Computed values

Formula & Space group & Case & Theory & Remark & E$_{vac}$ − E$_{VBM}$ [eV] \\
\hline
(11$\bar{2}$0) Ca$_2$MgO$_3$ surface & P$\bar{3}$m1 & 9.7-Å-thick slab & HSE & - & 4.71 \\
(010) Ca$_3$Cu$_2$O$_5$ surface & Immm & 7.6-Å-thick slab & WC & - & 3.94 \\
ordered MoS$_{0.6}$Se$_{1.4}$ & Cm & 2D slab, 1 ML & r2SCAN+D3(BJ) & doubtful & 5.76 \\
SnSe$_2$ & R$\bar{3}$m & 2D slab, 1 ML & LDA & - & 6.24 \\
BiSBr & P21/m & sheet, 1 layer & HSE06+D3 & - & 7.08 \\
(010) AuSbS$_2$ surface & P$\bar{1}$ & 11.6-Å-thick slab & HSE & - & 5.71 \\
(010) LaCO surface & C2/m & 5.9-Å-thick slab & r²SCAN & - & 4.44 \\
(100) Hf$_2$NiSi$_2$ surface & P4/mbm & 6.1-Å-thick slab & mBEEF & - & 4.06 \\
(001) Ca$_2$SiO$_4$ surface & C2/c & 8.9-Å-thick slab & r²SCAN & - & 6.75 \\
(100) NaLiZnO$_2$ surface & C2/m & 10.5-Å-thick slab & GGA-PBEsol & - & 4.08 \\
MnTeMoO$_6$ & - & neutral Mn vacancy (VMn) in a sheet, supercell size: 36 atoms & GGA-PBEsol & - & 5.92 \\
Bi2Sb2STe5 & - & neutral Te vacancy (site 3 of 5) in a sheet, 20-atom cell & HSE06@PBE & doubtful & 4.95 \\
(100) GaAl$_2$P$_2$Sb surface & I$\bar{4}$m2 & 8.0-Å-thick slab & r²SCAN & - & 5.06 \\
(010) Ga$_4$N$_2$PAs surface & Cm & 5.3-Å-thick slab & r2SCAN+D4 & - & 5.44 \\
(101) BeCu$_2$I$_4$ surface & I$\bar{4}$2m & 15.8-Å-thick slab & r²SCAN & - & 5.42 \\
(100) ordered LaP$_{0.8}$As$_{0.2}$ surface & Immm & 8.5-Å-thick slab & r²SCAN & - & 3.48 \\